Computed values

Calculations on the 18 O atoms (those within 4 Å of the defect) at an O vacancy holding one H (charge -1; as H on metal; the missing O was bonded to 2 In and 1 Ga; nearest metals Zn at 1.5 Å, In at 1.9 Å, Zn at 2.1 Å, Zn at 2.6 Å and Ga at 3.0 Å) in a-InGaZnO₄ cooled at a rate of 270 × 10¹² K/s with DFT (r2SCAN) (remark: not checked against measurements; a learned potential made the glass; metals trap two of the electrons, and in HSE06 such forms are almost never as stable as charge +1; includes a lasting rearrangement of the glass; without the cell's charged background, about 0.2 eV higher per unit of positive charge) yield an average O 1s XPS binding-energy shift (initial-state approximation, referenced to the same atoms without the defect) of 0.01 eV.